Computed values

bare Ru(0001), band of the Mo-Cl stretch of Cl bonded to Mo (one mode per cell) at the reacting site after the step MoO2Cl2 → MoOCl2* + O*, 1.0 nm² cell by r²SCAN+rVV10 (remark: not checked against measurements; the product may have lower forms) -> infrared intensity per cell for polarization perpendicular to the surface 38 km/mol
β-Si<sub>3</sub>N<sub>4</sub>(0001) (NH<sub>2</sub>: 6.0 nm⁻², NH: 6.0 nm⁻²), band of the Mo-N stretch of N bonded to Mo and Si (mixed with the twist of NH2 bonded to two Si; Si-N stretch of N bonded to Mo and Si; one mode per cell) at the reacting site before the step N-MoF5* + N2H4 → N-MoF4(NHNH2)* + HF (earlier: MoF6 binds at N-H and loses F as HF; one surface proton had also moved), 1.5 nm² supercell by rev-vdW-DF2 (remark: not checked against measurements) -> infrared intensity per cell for polarization perpendicular to the surface 210 km/mol
hydroxylated monoclinic HfO<sub>2</sub>(-111) slab carrying 2.3 bridging and 2.3 terminal OH groups per square nanometer, band of the C-C stretch of CH bonded to two C (mixed with the bend of CH bonded to two C; the highest in wavenumber of 3 such; 2 modes per cell) at the reacting site after the step OH* + aniline → NHPh* + H2O, 1.3 nm² supercell by rev-vdW-DF2 (remark: not checked against measurements; the product may have lower forms) -> infrared intensity per cell for polarization perpendicular to the surface 20 km/mol
AlN(10-10), with one NH2 on each top Al and one H on each top N, band of the umbrella of CH3 bonded to N (mixed with the antisymmetric deformation of CH3 bonded to N; 6 modes per cell) at the reacting site after the step N-H* + Hf(NMe2)4 → N-Hf(NMe2)3* + HNMe2, 0.9 nm² cell by rev-vdW-DF2 (remark: not checked against measurements; the product may have lower forms) -> infrared intensity per cell for polarization perpendicular to the surface 1.1 km/mol
otherwise H-covered 4H-SiC(000-1) with bilayer steps, band of the bend of CH bonded to three Si (2 modes per cell) at the reacting site after the step SiH4(g) → SiH3* + H* (at an atom of a step's edge and the lower terrace's nearest (bare Si and bare C); with very narrow terraces), 2.6 nm² supercell by rev-vdW-DF2 (remark: not checked against measurements; the product may have lower forms) -> infrared intensity per cell for polarization perpendicular to the surface 0.2 km/mol
silicon (001) (clean, 2x1 reconstruction), band of the Si-H stretch of SiH bonded to Ge and two Si (one mode per cell) at the reacting site after the step SiH2Cl2(g) → SiHCl2* + H* (at the two atoms of one dimer (bare Si and bare Ge)), 2.4 nm² supercell by r²SCAN+rVV10 (remark: not checked against measurements; this method's intensities are noisy on Si and Ge, and weak ones by twofold or more; the product may have lower forms) -> infrared intensity per cell for polarization perpendicular to the surface 10 km/mol
hydroxylated (101) face of α-cristobalite SiO<sub>2</sub> with 4.9 OH nm⁻² present as single silanols, band of the Si-O stretch of OH bonded to Si (mixed with the motion of the slab's own bonds; one mode per cell) at the reacting site after the step O-H* + SiMe3Cl → O-SiMe2Cl* + CH4, 1.6 nm² supercell by DFT-PBEsol (remark: not checked against measurements; the product may have lower forms) -> infrared intensity per cell for polarization perpendicular to the surface 14 km/mol
GaN(0001) with NH<sub>3</sub> on one quarter of the topmost Ga atoms and NH<sub>2</sub> on all the others, band of the scissor of NH2 bonded to Ga (mixed with the antisymmetric deformation of NH3 bonded to Ga; the 2nd highest in wavenumber of 4 such; 3 modes per cell), 1.0 nm² supercell by r²SCAN+rVV10 (remark: not checked against measurements; the slab has an unscreened polarization field) -> infrared intensity per cell for polarization perpendicular to the surface 2.5 km/mol
H:Si<sub>0.5</sub>Ge<sub>0.5</sub>(100)-2×1 with both atoms of every dimer singly H-terminated, band of the antisymmetric C-H stretch of CH3 bonded to N (the higher in wavenumber of 2 such; 3 modes per cell) at the reacting site after the step Si-H* + Hf(NMe2)4 → Si-Hf(NMe2)3* + HNMe2, 1.2 nm² supercell by DFT-PBEsol (remark: not checked against measurements; one random arrangement of the alloy; the product may have lower forms; rough, from few k-points) -> IR intensity per cell summed over both in-plane directions 49 km/mol
Ge(100)-(2×1) with coadsorbed OH and H (one pair per dimer, all OH along one edge of the dimer row), band of the rock of CH3 bonded to Si (mixed with the antisymmetric Si-C stretch of CH3 bonded to Si; the 2nd highest in wavenumber of 3 such; 2 modes per cell) at the reacting site after the step O-H* + SiMe3(NMe2) → O-SiMe3* + HNMe2, 1.3 nm² supercell by rev-vdW-DF2 (remark: not checked against measurements; the product may have lower forms) -> infrared intensity per cell for polarization perpendicular to the surface 4.1 km/mol
hydroxylated m-ZrO<sub>2</sub>(-111) (4.5 μ-OH per nm²), band of the bend of OH bonded to two Zr (one mode per cell) at the reacting site before the step O-H* + SiMe3(NMe2) → O-SiMe3* + HNMe2, 1.3 nm² supercell by r²SCAN+rVV10 (remark: not checked against measurements) -> infrared intensity per cell for polarization perpendicular to the surface 6.4 km/mol
hydroxyl-terminated α-Al<sub>2</sub>O<sub>3</sub>(0001) (15.3 μ-OH/nm²), band of the bend of OH bonded to two Al (the 2nd highest in wavenumber of 3 such; one mode per cell) at the reacting site before the step O-H* + MoF6 → O-MoF5* + HF, 1.4 nm² supercell by rev-vdW-DF2 (remark: not checked against measurements; less sure, as it couples to atoms that were held) -> infrared intensity per cell for polarization perpendicular to the surface 0.0 km/mol
fluorinated anatase TiO2(101), with 5.2 terminal F and 5.2 bridging F per nm², band of the Ti-F stretch of F bonded to Ti (one mode per cell), 1.2 nm² supercell by r²SCAN+rVV10 (remark: not checked against measurements; noisy force constants) -> infrared intensity per cell for polarization perpendicular to the surface 450 km/mol